benzaldehyde adsorbed on Si(100)-(2×1), with one Cl on each dimer atom (coverage 0.85 per nm², reacted: its O on 1 Si, 1 of its C on 1 Si, inserted into a surface bond, and in the surface 1 Si-Si bond opened) was studied in rev-vdW-DF2//r2SCAN+rVV10 (remark: not checked against measurements; other products may be lower), where its adsorption energy with surface reaction, referenced to the gas-phase molecule (exothermic negative) equals -0.78 eV.